Compound, Symmetry, Method, Result
Mn5As, Cmmm, r2SCAN meta-GGA, net spin moment 0.50 Bohr magnetons per atom
blödite-type Na2Zn(SO4)2·4H2O, -, r2SCAN meta-GGA, incompressibility 39 GPa